Simulation summary

Crystal, Space group, Case, Method, Work function [eV]
(100) Ag₃Se₄Ti surface, P4̄3m, "terminated by 2 Se, with Ag₂Ti beneath", r²SCAN+rVV10, 6.15